First-principles data

Calculations on Fe2CoPdNi4 (space group P4/mmm) with SevenNet-0 (machine-learned potential) yield a C44 of 65.99 GPa, a Poisson's ratio from the Hill-averaged bulk and shear moduli of 0.385, a speed of sound (longitudinal, polycrystalline) of 4.975 km/s, a speed of sound (shear waves, polycrystal) of 2.153 km/s and a Debye characteristic temperature from elastic data of 319.8 K. Calculations on Al2GaLa2Sb (space group No. 187) with PET-MAD-S 1.6 (machine-learned potential) yield a C44 of 39.64 GPa, a Poisson's ratio from the Hill-averaged bulk and shear moduli of 0.292, a speed of sound (longitudinal, polycrystalline) of 4.417 km/s, a speed of sound (shear waves, polycrystal) of 2.393 km/s and a Debye characteristic temperature from elastic data of 269.6 K. With vdW-DF-cx, we obtain for Ag3Zn (space group No. 221) a C44 of 61.64 GPa, a Poisson's ratio from the Hill-averaged bulk and shear moduli of 0.361, a speed of sound (longitudinal, polycrystalline) of 4.025 km/s, a speed of sound (shear waves, polycrystal) of 1.878 km/s and a Debye characteristic temperature from elastic data of 248.8 K. Calculations on Ga2Mg2O2Se3 (space group No. 164) with SevenNet-l3i5+D3(BJ) (machine-learned potential) yield a C44 of 6.62 GPa and a Poisson's ratio from the Hill-averaged bulk and shear moduli of 0.324. Calculations on Heusler AlCu2Ti with HISS yield a C44 of 111.3 GPa, a Poisson's ratio from the Hill-averaged bulk and shear moduli of 0.295, a speed of sound (longitudinal, polycrystalline) of 6.195 km/s, a speed of sound (shear waves, polycrystal) of 3.341 km/s and a Debye characteristic temperature from elastic data of 467.4 K. With PBEsol, we obtain for B2 InY (space group Pm-3m) a C44 of 51.10 GPa and a Poisson's ratio from the Hill-averaged bulk and shear moduli of 0.338. Calculations on KYCoCl6 (space group P312) with PBEsol yield a C44 of 7.16 GPa, a maximum atom-resolved spin moment of 2.466 μB, a Poisson's ratio from the Hill-averaged bulk and shear moduli of 0.322, a speed of sound (longitudinal, polycrystalline) of 3.251 km/s, a speed of sound (shear waves, polycrystal) of 1.667 km/s and a Debye characteristic temperature from elastic data of 183.0 K. With EAM (force field), we obtain for AgPt6Zr (space group No. 123) a C44 of 41.65 GPa, a Poisson's ratio from the Hill-averaged bulk and shear moduli of 0.425, a speed of sound (longitudinal, polycrystalline) of 3.596 km/s, a speed of sound (shear waves, polycrystal) of 1.299 km/s and a Debye characteristic temperature from elastic data of 173.9 K. With CHGNet 0.3.0 (machine-learned potential), we obtain for Ti2Ba3O3S4 (space group No. 173) a C44 of 11.38 GPa, a Poisson's ratio from the Hill-averaged bulk and shear moduli of 0.358, a speed of sound (longitudinal, polycrystalline) of 3.540 km/s, a speed of sound (shear waves, polycrystal) of 1.664 km/s and a Debye characteristic temperature from elastic data of 195.1 K. Calculations on Rh2FeTi3 (space group No. 123) with PET-OMat-S (machine-learned potential) yield a C44 of 56.82 GPa, a Poisson's ratio from the Hill-averaged bulk and shear moduli of 0.350, a speed of sound (longitudinal, polycrystalline) of 5.756 km/s, a speed of sound (shear waves, polycrystal) of 2.766 km/s and a Debye characteristic temperature from elastic data of 381.5 K. Calculations on BaCuPTe4 (space group I-4) with PBEsol yield a C44 of 6.53 GPa, a Poisson's ratio from the Hill-averaged bulk and shear moduli of 0.359, a speed of sound (longitudinal, polycrystalline) of 2.635 km/s, a speed of sound (shear waves, polycrystal) of 1.235 km/s and a Debye characteristic temperature from elastic data of 126.7 K. Calculations on PtIrLaSi2 (space group No. 129) with SevenNet-l3i5 (machine-learned potential) yield a C44 of 58.06 GPa, a Poisson's ratio from the Hill-averaged bulk and shear moduli of 0.348, a speed of sound (longitudinal, polycrystalline) of 4.481 km/s, a speed of sound (shear waves, polycrystal) of 2.166 km/s and a Debye characteristic temperature from elastic data of 276.1 K. Calculations on AgPdY2 (space group No. 225) with PBEsol yield a C44 of 33.20 GPa, a Poisson's ratio from the Hill-averaged bulk and shear moduli of 0.346, a speed of sound (longitudinal, polycrystalline) of 4.127 km/s, a speed of sound (shear waves, polycrystal) of 2.004 km/s and a Debye characteristic temperature from elastic data of 239.9 K. With PET-OMat-S (machine-learned potential), we obtain for Al3Co4W (space group No. 139) a C44 of 120.6 GPa, a Poisson's ratio from the Hill-averaged bulk and shear moduli of 0.283, a speed of sound (longitudinal, polycrystalline) of 6.021 km/s, a speed of sound (shear waves, polycrystal) of 3.312 km/s and a Debye characteristic temperature from elastic data of 476.3 K. Calculations on VCoGe2 (space group P4/nmm) with SevenNet-0 (machine-learned potential) (remark: doubtful: it relaxed to a cell whose proportions differ from the given one's by over 8%) yield a C44 of 27.27 GPa, a Poisson's ratio from the Hill-averaged bulk and shear moduli of 0.408, a speed of sound (longitudinal, polycrystalline) of 4.717 km/s, a speed of sound (shear waves, polycrystal) of 1.860 km/s and a Debye characteristic temperature from elastic data of 261.5 K. Calculations on CdCs2F4 (space group No. 139) (using the Cs2MnF4 cell parameters) with PBEsol yield a C44 of 6.34 GPa, a Poisson's ratio from the Hill-averaged bulk and shear moduli of 0.378, a speed of sound (longitudinal, polycrystalline) of 3.752 km/s, a speed of sound (shear waves, polycrystal) of 1.663 km/s and a Debye characteristic temperature from elastic data of 208.5 K. With HSE06, we obtain for CdNiMg2 (space group No. 225) a C44 of 50.19 GPa and a Poisson's ratio from the Hill-averaged bulk and shear moduli of 0.333. Calculations on Ni4Pt4CoFe (space group No. 99) with PET-OMat-S (machine-learned potential) yield a C44 of 108.8 GPa, a Poisson's ratio from the Hill-averaged bulk and shear moduli of 0.317, a speed of sound (longitudinal, polycrystalline) of 4.571 km/s, a speed of sound (shear waves, polycrystal) of 2.364 km/s and a Debye characteristic temperature from elastic data of 335.3 K. Calculations on Zn3Mg2STe4 (space group No. 160) with PET-MAD-S 1.6 (machine-learned potential) yield a C44 of 14.55 GPa, a Poisson's ratio from the Hill-averaged bulk and shear moduli of 0.315, a speed of sound (longitudinal, polycrystalline) of 3.862 km/s, a speed of sound (shear waves, polycrystal) of 2.006 km/s and a Debye characteristic temperature from elastic data of 218.7 K. Calculations on CrNb2TiN4 (space group No. 160) with PET-OMat-S (machine-learned potential) yield a C44 of 152.6 GPa, a Poisson's ratio from the Hill-averaged bulk and shear moduli of 0.317, a speed of sound (longitudinal, polycrystalline) of 7.872 km/s, a speed of sound (shear waves, polycrystal) of 4.072 km/s and a Debye characteristic temperature from elastic data of 628.3 K. Calculations on EuAg2GeSi (space group I4mm) with PET-OMat-S (machine-learned potential) yield a C44 of 44.72 GPa, a Poisson's ratio from the Hill-averaged bulk and shear moduli of 0.272, a speed of sound (longitudinal, polycrystalline) of 3.940 km/s, a speed of sound (shear waves, polycrystal) of 2.205 km/s and a Debye characteristic temperature from elastic data of 267.2 K. With MACE-MPA-0 (machine-learned potential), we obtain for IrCr (space group No. 123) a C44 of 196.2 GPa, a Poisson's ratio from the Hill-averaged bulk and shear moduli of 0.209, a speed of sound (longitudinal, polycrystalline) of 5.620 km/s, a speed of sound (shear waves, polycrystal) of 3.409 km/s and a Debye characteristic temperature from elastic data of 473.1 K. Calculations on NiCo3Fe3 (space group No. 107) with SevenNet-l3i5 (machine-learned potential) (remark: doubtful: it relaxed to a cell whose proportions differ from the given one's by over 8%) yield a C44 of 193.4 GPa, a Poisson's ratio from the Hill-averaged bulk and shear moduli of 0.340, a speed of sound (longitudinal, polycrystalline) of 7.520 km/s, a speed of sound (shear waves, polycrystal) of 3.700 km/s and a Debye characteristic temperature from elastic data of 549.2 K. Calculations on Ga3Pt4HfSr2 (space group No. 115) with SevenNet-l3i5 (machine-learned potential) yield a C44 of 22.84 GPa, a Poisson's ratio from the Hill-averaged bulk and shear moduli of 0.407, a speed of sound (longitudinal, polycrystalline) of 3.404 km/s, a speed of sound (shear waves, polycrystal) of 1.347 km/s and a Debye characteristic temperature from elastic data of 165.1 K.